With r²SCAN+rVV10, we obtain for a (001) slab of tetragonal AuTi₂ (I4/mmm) (t_film = 5.6 Å) an E_vac − EF of 4.13 eV.

With r²SCAN, we obtain for hexagonal AlAu (P6̄m2) an a of 3.913 Å and a lattice parameter c of 2.802 Å.

With r²SCAN, we obtain for rhombohedral SnIn₁₅La₈Ca₄Sr₄ (R3m) a mean density of states in a window of roughly ±0.4 eV centred on EF of 0.607 states/eV per atom.

With r²SCAN+D3(BJ), we obtain for Sn replacing In (SnIn) (site 1 of 2) in rhombohedral In₃Te₄ (R3̄m) (1 in every 12 substituted) (remark: doubtful) a substitutional energy of 0.34 eV.

Calculations on N replacing O (NO) in cubic ZrHf₃O (Pm3̄m) (1 in every 8 substituted) with LDA (remark: doubtful: it includes the strain energy of another functional's geometry) yield a substitutional energy of 1.66 eV.

Calculations on a (112̄0) slab of rhombohedral GaNiPdBa (R3m) (t_film = 8.6 Å) with PBEsol yield an E_vac − EF of 3.14 eV.

Calculations on Ba2MoO4 (I4/mmm) with TM yield a mean density of states in a window of roughly ±0.4 eV centred on EF of 0.409 states/eV per atom.

With SOGGA, we obtain for a neutral vacant vanadium site (Va_V) in tetragonal VK₂FCl₄ (P4/mmm) (calculated in a cell of 32 atoms) a mean density of states in a window of roughly ±0.4 eV centred on EF of 0.460 states/eV per atom, a spin polarisation in the vicinity of the Fermi level of 65.31 %, a total spin magnetic moment of the cell of 3.022 μB and a highest spin magnetic moment among all atomic sites of 1.033 μB.

With HSE06, we obtain for the (10-10) surface of BaLaTe2 (R-3m) (5.4 Å film) a computed energy band gap of 0.00 eV.

With r²SCAN, we obtain for tetragonal InCu₈ (I4/mmm) a bulk modulus K of 144 GPa.

Calculations on B substituting for C in CaLa2CBi (P4/mmm) (16.7% B) with HISS yield a mean density of states in a window of roughly ±0.4 eV centred on EF of 0.360 states/eV per atom.

Calculations on a (110) film of PdPtMo (≈11-Å-thick layer, indices in the ordered crystal's lattice basis) with PBEsol yield a mean density of states in a window of roughly ±0.2 eV centred on EF of 0.871 states/eV per atom.

Calculations on a (100) slab of β-ZrSi (t_film = 9.3 Å) with TM yield a mean density of states in a window of roughly ±0.2 eV centred on EF of 0.744 states/eV per atom.

With HSE06, we obtain for Al replacing Mn (AlMn) in hexagonal MnFrCl₃ (P6₃/mmc) (1 in every 6 substituted) (remark: doubtful: it includes the strain energy of another functional's geometry) a substitutional energy of 2.02 eV.

With PBEsol, we obtain for a (112̄0) slab of rhombohedral Ni₃Pt₃Co (R3m) (t_film = 5.3 Å) a mean density of states in a window of roughly ±0.2 eV centred on EF of 1.622 states/eV per atom, a spin polarisation in the vicinity of the Fermi level of -63.85 % and a highest spin magnetic moment among all atomic sites of 2.055 μB.

With r²SCAN, we obtain for a neutral vacant Sb site (VSb) (site 3 of 3) in a sheet of BiSbSeTe₂ (calculated in a cell of 30 atoms) (remark: doubtful: the cell, or its vacuum, may be too small for this result) an E_vac − EF of 5.35 eV.

With TM, we obtain for a (100) slab of orthorhombic CdSrBaAs₂ (Cmc2₁) (t_film = 9.0 Å) a CBM depth below vacuum of 2.97 eV.

Calculations on hexagonal Sn₂Ta (P6₂22) with HSE06 (remark: doubtful: it includes the strain energy of another functional's geometry) yield a heat of formation of 0.06 eV per atom.

Calculations on tetragonal Ni₃PtCo (I4mm) with PBEsol yield a mean density of states in a window of roughly ±0.2 eV centred on EF of 1.440 states/eV per atom, a spin polarisation in the vicinity of the Fermi level of -68.87 %, a G_Hill of 103.9 GPa, a VRH Young's modulus of 272.4 GPa, an elastic tensor component C11 of 413.9 GPa and an elastic tensor component C12 of 126.4 GPa.

Calculations on a (101̄0) slab of trigonal Al₅Co (P3̄m1) (t_film = 4.9 Å) with EAM (force field) yield a surface energy per unit area of 1.13 J/m2.

Calculations on a (001) slab of tetragonal Rh₂Ir (I4₁/amd) (t_film = 22.8 Å) with r²SCAN yield a mean nearest-neighbour (NN) spacing of 2.665 Å, a distance between the top and bottom atomic planes of the slab of 20.87 Å and a shortest interatomic contact of 2.615 Å.

With MVS, we obtain for As replacing Te (AsTe) (site 2 of 3) in triclinic ordered Zr₀.₅Ti₀.₅Se₁.₂₅Te₀.₇₅ (P1) (1 in every 9 substituted) a mean density of states in a window of roughly ±0.4 eV centred on EF of 0.213 states/eV per atom.

With PBEsol, we obtain for a neutral Pt-on-Al antisite (PtAl) (next to 6 Al, 1 Ni, 3 Pt and 4 Rh) in rhombohedral Al₄NiPtRh₂ (R3̄m) (calculated in a cell of 32 atoms) a mean density of states in a window of roughly ±0.4 eV centred on EF of 0.495 states/eV per atom.

With LAK, we obtain for a neutral W-on-Te antisite (WTe) (site 2 of 2) in hexagonal MoW₂Se₂Te₄ (P6̄m2) (calculated in a cell of 36 atoms) (remark: doubtful) a total spin magnetic moment of the cell of 0.222 μB and a highest spin magnetic moment among all atomic sites of 0.363 μB.

With PBEsol, we obtain for a (110) slab of tetragonal Ni₂PtCo (P4mm) (t_film = 7.4 Å) an E_vac − EF of 5.18 eV.

Calculations on monoclinic Ga₂ZnSe₂S₂ (Pm) with rev-vdW-DF2 yield an atomic volume of 21.9 Å3/atom.

Calculations on a (010) film of ZrCaO₃ (~10 Å thick, indexed on the ordered crystal's axes, outermost Ca replaced by Sr) with r²SCAN yield a CBM depth below vacuum of 0.82 eV.

With HISS, we obtain for a (110) slab of cubic TiNaCs₂F₆ (Fm3̄m) (t_film = 12.3 Å) a highest spin magnetic moment among all atomic sites of 0.784 μB.

Calculations on Cd substituting for Ga in Ta4ZnGaC2 (P-6m2) (1 in 4) with HSE06 yield a mean density of states in a window of roughly ±0.4 eV centred on EF of 0.289 states/eV per atom.

With HSE06, we obtain for orthorhombic ZnGeSbP (I2₁2₁2₁) a computed energy band gap of 0.76 eV.

Calculations on a (100) slab of tetragonal Zn₂Rh₂Ba (I4/mmm) (t_film = 4.5 Å) with r²SCAN+SOC (remark: doubtful: it includes the strain energy of another functional's geometry) yield a surface energy per unit area of 0.98 J/m2.

With r²SCAN+SOC, we obtain for Ga replacing In (GaIn) in rhombohedral InIr₈La₃ (R3m) (1 in every 4 substituted) a mean density of states in a window of roughly ±0.4 eV centred on EF of 0.833 states/eV per atom.